DFT results

| Compound | System | Method | Remark | Oxygen-17 quadrupolar coupling C_Q [MHz] | Asymmetry parameter η of the electric field gradient tensor |
|---|---|---|---|---|---|
| amorphous oxide of In and Zn in the atomic ratio 1:5 | O atom (bonded to 4 Zn; 3.42 Å from the defect) at an O vacancy (charge 0; the missing O was bonded to 1 In and 3 Zn; nearest metals Zn at 1.7 Å, Zn at 1.8 Å, Zn at 2.1 Å, In at 2.2 Å and Zn at 2.9 Å) | r2SCAN meta-GGA | such values missed their lab check; a learned potential made the glass; it may ionize in a larger cell; the sign means little, as η is near 1 | 2.78 | 0.98 |